First-principles data

Q: What does r2SCAN+rVV10 give for a (10-11) slab of YRh2 in P63/mmc, hexagonal?
A: The surface energy is 2.2 J/m2.

Task: estimate the DFT (r2SCAN) result for Y16CoW7O48 in P1.
Answer: shear modulus 66 GPa and Young's modulus 172 GPa

Task: estimate the r2SCAN+rVV10 result for CdAl3Sb3Te in R3m, rhombohedral.
Answer: density 4.67 g/cm³, energy above competing phases 12 meV/atom and cohesive energy 3.22 eV/atom

Q: What does DFT (r2SCAN) give for Ta10Al6B in P-31m?
A: The density is 11.89 g/cm³, the energy above competing phases is 31 meV/atom, the cohesive energy is 6.66 eV/atom and the states at Fermi level is 0.59 per eV per atom.

Q: What does r2SCAN with the RPA's correction give for a neutral S vacancy in InS in I4/mmm?
A: The energy of a vacancy of the most electronegative element with the RPA's correction is 2.38 eV.

Q: What does DFT (r2SCAN) give for cubic dirubidium telluride?
A: The energy of formation is -1.2 eV/atom.

Task: estimate the hybrid DFT (HSE06) result for a neutral O vacancy in scheelite-type CaMoO4 in I41/a (O-rich).
Answer: defect formation energy 5.0 eV

Q: What does DFT (r2SCAN) give for TiGeSi in C2/c, monoclinic (anion: Ge)?
A: The energy of hydrolysis to GeH4 is -1.40 eV per H₂O.

Q: What does DFT (r2SCAN) give for Y3As2S in Immm, orthorhombic?
A: The density is 5.28 g/cm³, the energy above competing phases is -5 meV/atom, the cohesive energy is 5.52 eV/atom and the states at Fermi level is 0.25 per eV per atom.

Q: What does r2SCAN+rVV10 give for NiAsS3 in C2/m, monoclinic?
A: The shear modulus is 24 GPa and the Young's modulus is 61 GPa.

Task: estimate the SCAN result for orthorhombic strontium hafnium oxide in Pnma, orthorhombic.
Answer: net moment 0.0 μB/atom

Q: What does hybrid DFT (HSE06) give for SrZr(BO3)2 in R-3, rhombohedral?
A: The theoretical least direct gap is 6.49 eV.

Task: estimate the HSE06 with spin-orbit coupling result for Sr5Bi3N in I4/mcm, tetragonal.
Answer: band gap with spin-orbit coupling in HSE06 0.84 eV, spin splitting at the valence edge in HSE06 0.000 meV, linear coefficient of the valence edge's spin splitting in HSE06 0.00 eV Å, share of Rashba's pattern in the valence edge's spins in HSE06 0.00 %, spin splitting at the conduction edge in HSE06 0.000 meV and linear coefficient of the conduction edge's spin splitting in HSE06 0.00 eV Å

Task: estimate the PBE0 result for Ca3Ti8SnF40 in Cm.
Answer: density 2.73 g/cm³

Q: What does G₀W₀@r2SCAN give for Dy2Sn2O7 in Fd-3m (remark: 4f levels left out)?
A: The theoretical band gap by G0W0 is 5.15 eV.

Q: What does DFT (r2SCAN) give for a (104) slab of Sc4Ir3Zn in I4/mmm, tetragonal?
A: The surface energy is 1.8 J/m2.

Q: What does DFT (r2SCAN) give for HfRhSi in Pnma?
A: The energy of formation is -1.1 eV/atom.

Q: What does r2SCAN+rVV10 give for the (10-11) surface of InSbSe in R-3m?
A: The surface energy is 0.0 J/m2.

Task: estimate the DFT (r2SCAN) result for Y3Mg3N in Fd-3m, cubic.
Answer: energy of the cheapest swap of two unlike atoms 2.48 eV

Q: What does DFT (r2SCAN) give for a (211) slab of BaSrHfZrO6 in F-43m, cubic?
A: The surface energy is 1.5 J/m2.

Task: estimate the DFT (r2SCAN) result for a (001) slab of NbNi12Ga3 in P4/mmm, tetragonal.
Answer: surface energy 2.2 J/m2

Task: estimate the DFT (r2SCAN) result for GdV2O4 in I41/amd, tetragonal.
Answer: density 6.71 g/cm³, energy above competing phases 53 meV/atom, cohesive energy 6.45 eV/atom and states at Fermi level 0.10 per eV per atom

Q: What does DD-r2SCANH with spin-orbit coupling give for tungsten sulfide selenide in P-3m1, trigonal?
A: The excess of the least direct gap over the band gap by DD-r2SCANH is 0.58 eV.

Q: What does DFT (r2SCAN) give for K2MgZnF6 in P4/mmm, tetragonal?
A: The electronic permittivity by r2SCAN is 2.14.

Q: What does r2SCAN+rVV10 give for Rb2Zr3Te6 in C2/m, monoclinic?
A: The net moment is 0.0 μB/atom.

Q: What does DFT (r2SCAN) give for a (11-22) slab of Sc5Ge3N in P63/mcm, hexagonal?
A: The surface energy is 1.4 J/m2.

Q: What does DFT (r2SCAN) give for NbNiP in Pnma, orthorhombic?
A: The density is 7.86 g/cm³, the energy above competing phases is -28 meV/atom, the cohesive energy is 5.74 eV/atom and the states at Fermi level is 0.17 per eV per atom.

Q: What does r2SCAN+rVV10, from the elastic constants give for MgTe in F-43m?
A: The longitudinal sound speed of a polycrystal is 3.85 km/s, the shear sound speed of a polycrystal is 1.87 km/s and the Debye temperature from the elastic constants is 192 K.

Q: What does DFT (r2SCAN) give for V12Ni in R-3m?
A: The energy of formation is 0.0 eV/atom.

Q: What does DFT (r2SCAN) give for a (100) slab of SmBi3O6 in Pa-3, cubic?
A: The surface energy is 0.4 J/m2.

Q: What does r2SCAN+rVV10 give for Ag6HgSiSe6 in Pmn21, orthorhombic?
A: The density is 7.02 g/cm³, the energy above competing phases is 16 meV/atom and the cohesive energy is 3.15 eV/atom.
In the lab, Ag6HgSiSe6 (γ, orthorhombic) shows a density of 6.929 g/cm³ (X-ray density).

Task: estimate the hybrid DFT (HSE06) result for CuAlSiSe4 in I-4, tetragonal.
Answer: net moment 0.0 μB/atom